{"formula": "orthorhombic Se₂Si₂Zr₅", "sg": "Cmce, orthorhombic", "xc": "r²SCAN", "volume [Å³ per atom]": 19.1}
{"formula": "orthorhombic Al₄Au₄Sr₃", "sg": "Immm, orthorhombic", "xc": "r²SCAN", "volume [Å³ per atom]": 22.2}
{"formula": "HfZrZn2Ga2", "sg": "P-3m1", "xc": "r²SCAN", "volume [Å³ per atom]": 16.8}
{"formula": "Na2MnTiS4", "sg": "P2/m", "xc": "r²SCAN", "volume [Å³ per atom]": 18.8}
{"formula": "triclinic Br₁₆Os₃Sc₁₂", "sg": "P1̄, triclinic", "xc": "r2SCAN+rVV10", "volume [Å³ per atom]": 27.8}
{"formula": "PdPt14Sb", "sg": "Cmmm", "xc": "r²SCAN", "volume [Å³ per atom]": 15.8}
{"formula": "trigonal BiHfSbZr", "sg": "P3̄m1, trigonal", "xc": "r2SCAN+rVV10", "volume [Å³ per atom]": 25.1}
{"formula": "Rb2BaV3F12", "sg": "C2/m", "xc": "r2SCAN+U", "volume [Å³ per atom]": 16.3}